We ran DFT-PBE on Ba3FeTe4Br (I4/mcm) and found that its net spin moment is 0.00 μ_B/atom.
When zinc gallium oxide spinel is calculated with hybrid DFT (HSE06), the net spin moment is 0.00 μ_B/atom.
We ran DFT (r2SCAN) on Ti2MnRh (Fm-3m) and found that its theoretical density is 7.62 g/cc, its energy relative to the most stable decomposition products is 52 meV atom⁻¹, its cohesive energy is 5.04 eV/atom and its density of states at the Fermi level is 0.24 per eV per atom.
We ran HSEsol on SrHgO2 (R-3m) and found that its calculated direct gap Eg^dir is 4.12 eV, its theoretical density is 6.77 g/cc and its energy relative to the most stable decomposition products is -168 meV atom⁻¹.
When I6BrCl (P1) is calculated with the Wannier-Mott model (on r2SCAN's masses and permittivity) (remark: by the Wannier-Mott model), the calculated excitonic binding energy entering the optical bandgap is 0.16 eV.
When MnNbI6 (P312) is calculated with r2SCAN+U+rVV10, the net spin moment is 0.75 μ_B/atom.
When scandium oxide hydroxide (Cmc2_1) is calculated with hybrid DFT (HSE06), the calculated direct gap Eg^dir is 6.32 eV.
When KCrN2F4 (I-4m2) is calculated with r2SCAN+U, the formation energy from the elements is -2.11 eV/atom.
We ran hybrid DFT (HSE06) on dilanthanum triselenide (Pnma) and found that its V/N is 28.2 Å^3/atom.
We ran DFT (r2SCAN) on SrMgHgSn (F-43m) and found that its theoretical density is 6.56 g/cc, its energy relative to the most stable decomposition products is 86 meV atom⁻¹ and its cohesive energy is 2.27 eV/atom.
When K2BaWO5 (Imm2) is calculated with DFT (r2SCAN), the V/N is 16.5 Å^3/atom.
When Sr2LuTaN4 (P2/m) is calculated with hybrid DFT (HSE06), the formation energy from the elements is -1.19 eV/atom.
When LaY3S6 (P2_1/m) is calculated with hybrid DFT (HSE06), the V/N is 23.9 Å^3/atom.
When KAuTe (Cmcm) is calculated with DFT-PBE, the theoretical density is 5.30 g/cc, the energy relative to the most stable decomposition products is 17 meV atom⁻¹ and the cohesive energy is 2.78 eV/atom.
When Na3InBr6 (P-31c) is calculated with r2SCAN+rVV10, the net spin moment is 0.00 μ_B/atom.
When Ce2Ir4Si3P (P4mm) is calculated with DFT-PBE, the theoretical density is 11.52 g/cc, the energy relative to the most stable decomposition products is 26 meV atom⁻¹, the cohesive energy is 6.54 eV/atom and the density of states at the Fermi level is 0.82 per eV per atom.
When Ti3HgN (Pm-3m) is calculated with DFT (r2SCAN), the maximum local magnetic moment is 0.32 μ_B, the μ0M is 0.23 T, the absolute value of the spin polarization at EF is 17 % and the lowest energy among non-FM spin configurations, referenced to FM is 3 meV per magnetic atom.
When Mn5SbTe8 (P3m1) is calculated with hybrid DFT (HSE06), the calculated electronic band gap is 0.67 eV.
When KNaWO2F4 (P4/nmm) is calculated with DFT (r2SCAN), the formation energy from the elements is -2.71 eV/atom.
We ran DFT (r2SCAN) on Rb2Mn6CuP5 (I4mm) and found that its V/N is 20.7 Å^3/atom.
We ran DFT-PBE on LiBa2As (P63/mmc) and found that its V/N is 38.7 Å^3/atom.
We ran r2SCAN+rVV10 on Cs4Cu3(SeO3)4 (P-1) and found that its theoretical density is 4.34 g/cc, its energy relative to the most stable decomposition products is 86 meV atom⁻¹ and its cohesive energy is 3.81 eV/atom.
When V2O3F3 (P1) is calculated with r2SCAN+U, the theoretical density is 3.45 g/cc and the energy relative to the most stable decomposition products is 17 meV atom⁻¹.
When V3Co2Si (Fd-3m) is calculated with DFT (r2SCAN), the theoretical density is 6.79 g/cc, the energy relative to the most stable decomposition products is 80 meV atom⁻¹, the cohesive energy is 4.99 eV/atom and the density of states at the Fermi level is 0.81 per eV per atom.